compound & space group & theory & result \\
\hline
Sr-Ga compound Sr$_3$Ga$_5$ & Cmcm, No. 63 & r2SCAN & mean Bader charge (Sr) 1.30 e; mean Bader charge (Ga) -0.78 e \\
CdI2-type I$_2$V & - & r²SCAN+U+rVV10 & mean Bader charge (V) 1.22 e; mean Bader charge (I) -0.61 e \\
Al$_2$PdPt$_2$ZnZr$_3$ & Amm2, No. 38 & r2SCAN & mean Bader charge (Zr) 1.72 e; mean Bader charge (Pd) -2.49 e; mean Bader charge (Pt) -2.67 e; mean Bader charge (Zn) -0.14 e; mean Bader charge (Al) 1.41 e \\
Ba$_3$CaO$_6$Sb$_2$ & P-3m1, No. 164 & r2SCAN & mean Bader charge (Ba) 1.48 e; mean Bader charge (Ca) 1.56 e; mean Bader charge (Sb) 1.17 e; mean Bader charge (O) -1.39 e \\
Ca2La2CuTi3O12 & P4/mmm & r²SCAN+U & mean Bader charge (Ca) 1.62 e; mean Bader charge (La) 2.17 e; mean Bader charge (Cu) 1.16 e; mean Bader charge (Ti) 2.35 e; mean Bader charge (O) -1.32 e \\
Sc3TeS & P21/m & r2SCAN & mean Bader charge (Sc) 1.14 e; mean Bader charge (Te) -1.62 e; mean Bader charge (S) -1.81 e \\
Ni-Ir-Cu-Zn compound Ni$_2$IrCu$_2$Zn$_2$ & C2/m, No. 12 & r2SCAN & mean Bader charge (Ni) 0.02 e; mean Bader charge (Ir) -0.72 e; mean Bader charge (Cu) 0.00 e; mean Bader charge (Zn) 0.34 e \\
tetragonal SiS2 & I-42d & r2SCAN & mean Bader charge (Si) 2.67 e; mean Bader charge (S) -1.33 e \\
Nb9PdAs7 & P-6 & r2SCAN & mean Bader charge (Nb) 0.97 e; mean Bader charge (Pd) -0.57 e; mean Bader charge (As) -1.16 e \\
barium rhodium arsenide Ba$_2$RhAs & Amm2, No. 38 & r²SCAN+rVV10 & mean Bader charge (Ba) 1.14 e; mean Bader charge (Rh) -1.04 e; mean Bader charge (As) -1.24 e \\
Cr-Fe-Ir compound Cr$_2$FeIr & Immm, No. 71 & r2SCAN & mean Bader charge (Cr) 0.65 e; mean Bader charge (Fe) 0.21 e; mean Bader charge (Ir) -1.50 e \\
neodymium thulium sulfide NdTmS$_3$ & P2$_1$/m, No. 11 & r2SCAN & mean Bader charge (Nd) 1.97 e; mean Bader charge (Tm) 1.98 e; mean Bader charge (S) -1.32 e \\
Sr-Au-Ga-Sn compound SrAu$_2$GaSn & P4/nmm, No. 129 & r2SCAN & mean Bader charge (Sr) 1.46 e; mean Bader charge (Au) -1.03 e; mean Bader charge (Ga) 0.41 e; mean Bader charge (Sn) 0.19 e \\
Hf-Zr-Zn compound Hf$_2$ZrZn$_6$ & P6/mmm, No. 191 & r2SCAN & mean Bader charge (Hf) 1.37 e; mean Bader charge (Zr) 1.36 e; mean Bader charge (Zn) -0.68 e \\
Cs3TiOF5 & I4mm & r2SCAN & mean Bader charge (Cs) 0.92 e; mean Bader charge (Ti) 2.40 e; mean Bader charge (O) -1.12 e; mean Bader charge (F) -0.81 e \\
iron nickel germanide Fe$_{12}$NiGe$_3$ & Pm-3m, No. 221 & r2SCAN & mean Bader charge (Fe) 0.11 e; mean Bader charge (Ni) -0.25 e; mean Bader charge (Ge) -0.38 e \\
Ba-Cu-Au-Ga compound Ba$_2$CuAu$_6$Ga & R-3m, No. 166 & r2SCAN & mean Bader charge (Ba) 1.41 e; mean Bader charge (Cu) 0.25 e; mean Bader charge (Au) -0.62 e; mean Bader charge (Ga) 0.67 e \\
Co-Cu-Al compound CoCu$_2$Al$_8$ & C2/m, No. 12 & r2SCAN & mean Bader charge (Co) -4.28 e; mean Bader charge (Cu) -2.15 e; mean Bader charge (Al) 1.07 e \\
C$_9$H$_{16}$O & P3$_1$, No. 144 & r²SCAN+rVV10 & mean Bader charge (C) 0.06 e; mean Bader charge (H) 0.04 e; mean Bader charge (O) -1.20 e \\
palladium indium telluride PdInTe & F-43m, No. 216 & r2SCAN & mean Bader charge (Pd) -0.41 e; mean Bader charge (In) 0.68 e; mean Bader charge (Te) -0.27 e \\
thallium bismuth chloride Tl$_3$BiCl$_6$ & P4$_2$/m, No. 84 & r²SCAN+rVV10 & mean Bader charge (Tl) 0.77 e; mean Bader charge (Bi) 1.74 e; mean Bader charge (Cl) -0.67 e \\
SrMoO4 & C2/m & r2SCAN & mean Bader charge (Sr) 1.70 e; mean Bader charge (Mo) 2.72 e; mean Bader charge (O) -1.10 e \\
Fe-Cu-Zn compound FeCu$_6$Zn$_3$ & P2$_1$/m, No. 11 & r2SCAN & mean Bader charge (Fe) 0.26 e; mean Bader charge (Cu) -0.13 e; mean Bader charge (Zn) 0.17 e \\
Fe-Rh compound Fe$_3$Rh$_2$ & I4/mmm, No. 139 & r2SCAN & mean Bader charge (Fe) 0.45 e; mean Bader charge (Rh) -0.68 e \\